Simulation summary

Calculations on a trigonal RuRh2Ga3(10-10) slab (space group P-3m1, #164) (3.7 Å film) with HSE06 (remark: doubtful: it includes the strain energy of another functional's geometry) yield a surface energy of 2.2 J m-2.